DFT results

Ag$_{2}$AuTlTiS$_{4}$ [P$\bar{4}$2m]; r2SCAN (remark: doubtful: the cell and its end members may not have kept one structure); ΔE$_{mix}$ vs. P$\bar{4}$3m Ag$_{3}$TlTiS$_{4}$ and P$\bar{4}$3m Au$_{3}$TlTiS$_{4}$: -0.103 meV atom⁻¹
Ga$_{6}$AsP$_{2}$Sb$_{3}$ [C2/m]; r2SCAN+SOC; volume per atom: 20 Å^3/atom
W2TiMoS8 [Pmm2]; HSE03; theoretical band gap: 0.0 eV
AuCd-type MoPt; MACE-MPA-0 (machine-learned potential); ΔH$_{f}$: -0.3 eV per atom
ZnIn2S2Se2 [C2]; SevenNet-0 (machine-learned potential); ΔH$_{f}$: -0.6 eV per atom
pyrite-type plumbic oxide [Pa$\bar{3}$]; r2SCAN; a-axis lattice constant: 5.367 Å; crystallographic density D$_{x}$: 10.28 g/cm³; nearest-neighbor distance averaged over all atoms: 2.191 Å; average distance d$_{avg}$ from Pb to the 6 nearest atoms: 2.191 Å; vs measured: PbO2 (P42/mnm): density = 9.38 g/cm³ (298 K)
ruthenium monosilicide [P2$_{1}$/c]; HSE12s; volume per atom: 13 Å^3/atom
FeCo$_{5}$Ge$_{2}$ [I4/mmm]; PBEsol; crystallographic density D$_{x}$: 9.351 g/cm³; nearest-neighbor distance averaged over all atoms: 2.474 Å; a-axis lattice constant: 5.096 Å; unit-cell edge length c: 6.781 Å; average distance d$_{avg}$ from Fe to the 12 nearest atoms: 2.498 Å; average distance d$_{avg}$ from Co to the 12 nearest atoms: 2.498 Å
NaLiCuPS$_{4}$ [I$\bar{4}$], (001) plane strained biaxially by +0.8%; r2SCAN+D3(BJ); lowest zone-centre optic mode frequency (negative when imaginary): 74.39 1/cm; ε$_{∞}$ (isotropic average): 5.170; long-wavelength refractive index n$_{∞}$ averaged over polarisation directions: 2.274; linear birefringence (e-ray index minus o-ray index): -0.025
Na2BF5 [I41/amd]; r2SCAN; ε$_{∞}$ (isotropic average): 1.685; long-wavelength refractive index n$_{∞}$ averaged over polarisation directions: 1.298; linear birefringence (e-ray index minus o-ray index): -0.009
Ta$_{8}$CoSi$_{3}$ [P422]; SevenNet-l3i5 (machine-learned potential); volume per atom: 16 Å^3/atom
VPd$_{2}$Pt [P4/mmm], (100) plane strained biaxially by -0.8%; r2SCAN; unit-cell edge length c: 3.892 Å; crystallographic density D$_{x}$: 13.13 g/cm³; nearest-neighbor distance averaged over all atoms: 2.730 Å; distance from vanadium to the closest atom in its first coordination shell: 2.730 Å; maximum distance from V to its first-shell neighbors: 2.753 Å; strain perpendicular to the (100) plane: 0.883 %
TiRuCoGa [F$\bar{4}$3m]; SevenNet-0 (machine-learned potential) (remark: without LO-TO splitting); highest optical phonon frequency at Γ: 192 1/cm
PbSc$_{2}$SnO$_{6}$ [R3]; r2SCAN; a-axis lattice constant: 5.541 Å; unit-cell edge length c: 14.73 Å; crystallographic density D$_{x}$: 6.510 g/cm³; nearest-neighbor distance averaged over all atoms: 2.097 Å
cubic Zr3AuN [Pm-3m]; PBEsol; D(E) averaged from about 0.2 eV below to about 0.2 eV above E$_{F}$: 0.683 states/eV per atom; shear modulus (VRH average): 76.41 GPa; VRH Young's modulus: 199.9 GPa; elastic stiffness coefficient c$_{11}$: 319.1 GPa; elastic stiffness coefficient c$_{12}$: 100.7 GPa; elastic stiffness coefficient c$_{44}$: 59.96 GPa
Cs$_{2}$SnBrI$_{3}$ [Immm]; r2SCAN+D3(BJ)-ATM; ΔH$_{f}$: -1.5 eV per atom
AgCu$_{5}$ [P4/mmm], +1.5% uniaxial strain parallel to [110]; SCAN+rVV10; volume per atom: 12 Å^3/atom
Ni2InSn [Cmcm]; MACE-MPA-0 (machine-learned potential); volume per atom: 16 Å^3/atom
Ni$_{2}$Bi [Fd$\bar{3}$m]; r2SCAN; crystallographic density D$_{x}$: 11.70 g/cm³; nearest-neighbor distance averaged over all atoms: 2.686 Å; a-axis lattice constant: 7.183 Å; ⟨d⟩ from the Bi site to its 16 NNs: 3.011 Å
YZrAl [P4/nmm]; HSE12s+SOC; theoretical band gap: 0.0 eV
LaPtIn$_{3}$ [I4mm]; PET-OMAD-S (machine-learned potential) (remark: doubtful: it relaxed to a cell whose proportions differ from the given one's by over 8%; without LO-TO splitting); highest optical phonon frequency at Γ: 191 1/cm
HgZnSTe [I2$_{1}$2$_{1}$2$_{1}$], +1.5% uniaxial strain parallel to [001]; r2SCAN; maximum distance from S to its first-shell neighbors: 2.621 Å; strain averaged over the two transverse directions: -0.596 %
Ti$_{4}$Co$_{3}$Cu [Pmmm]; PBEsol (remark: without LO-TO splitting); highest optical phonon frequency at Γ: 305 1/cm
ScZrCoZn [P4mm], +4.5% shear strain between [001] and [100]; mBEEF; net magnetic moment μ: 0.2 μ_B/atom